CaSe(100)/RbHoSe$_2$(10$\bar{1}$1) interface, coincidence cell 2 by r²SCAN+rVV10 with HSE06 band edges (remark: 4f levels left out) -> ΔE$_v$ (CaSe relative to RbHoSe$_2$) 0.526 eV, ΔE$_c$ (CaSe relative to RbHoSe$_2$) 0.809 eV
NaBr(100)/ZnTe(110) interface by r²SCAN+rVV10 with HSE06 band edges -> ΔE$_v$ (NaBr relative to ZnTe) -2.26 eV, ΔE$_c$ (NaBr relative to ZnTe) 1.05 eV
CuBr(110)/Si(110) interface by r²SCAN+rVV10 with HSE06 band edges -> ΔE$_v$ (CuBr relative to Si) -0.777 eV, ΔE$_c$ (CuBr relative to Si) 0.294 eV
rhombohedral Al$_2$O$_3$(01$\bar{1}$2)/Ta$_2$O$_5$(110) interface by r²SCAN+rVV10 with HSE06 band edges -> ΔE$_v$ (Al$_2$O$_3$ relative to Ta$_2$O$_5$) -1.05 eV, ΔE$_c$ (Al$_2$O$_3$ relative to Ta$_2$O$_5$) 2.46 eV
Pnma MoO3(100) on C2/m AlNbO4(001) by r²SCAN+rVV10 with HSE06 band edges -> ΔE$_v$ (MoO$_3$ relative to AlNbO$_4$) -1.64 eV, ΔE$_c$ (MoO$_3$ relative to AlNbO$_4$) -3.55 eV
Fm-3m PbS(110) on R3m GeTe(11-20) by r²SCAN+rVV10 with HSE06 band edges -> ΔE$_v$ (PbS relative to GeTe) -0.580 eV, ΔE$_c$ (PbS relative to GeTe) -0.842 eV
PbClF(001)/Ba$_2$CaWO$_6$(001) interface by r²SCAN+rVV10 with HSE06 band edges -> ΔE$_v$ (PbClF relative to Ba$_2$CaWO$_6$) 1.28 eV, ΔE$_c$ (PbClF relative to Ba$_2$CaWO$_6$) 1.32 eV
MgO(100)/BaHfN$_2$(001) interface by r²SCAN+rVV10 with HSE06 band edges -> ΔE$_v$ (MgO relative to BaHfN$_2$) -1.84 eV, ΔE$_c$ (MgO relative to BaHfN$_2$) 2.71 eV
SiSe$_2$(110)/cubic ZnS(110) interface by r²SCAN+rVV10 with HSE06 band edges -> ΔE$_v$ (SiSe$_2$ relative to ZnS) 0.0232 eV, ΔE$_c$ (SiSe$_2$ relative to ZnS) -0.724 eV
NaBr(110)/RbHoSe$_2$(10$\bar{1}$4) interface, coincidence cell 3 by r²SCAN+rVV10 with HSE06 band edges (remark: 4f levels left out) -> ΔE$_v$ (NaBr relative to RbHoSe$_2$) -2.06 eV, ΔE$_c$ (NaBr relative to RbHoSe$_2$) 0.717 eV
BaSiO$_3$(001)/hexagonal MoTe$_2$(0001) interface by r²SCAN+rVV10 with HSE06 band edges -> ΔE$_v$ (BaSiO$_3$ relative to MoTe$_2$) -1.42 eV, ΔE$_c$ (BaSiO$_3$ relative to MoTe$_2$) 3.83 eV
BeO(10$\bar{1}$0)/Sm$_2$O$_2$Te(103) interface by r²SCAN+rVV10 with HSE06 band edges (remark: 4f levels left out) -> ΔE$_v$ (BeO relative to Sm$_2$O$_2$Te) -3.66 eV, ΔE$_c$ (BeO relative to Sm$_2$O$_2$Te) 3.91 eV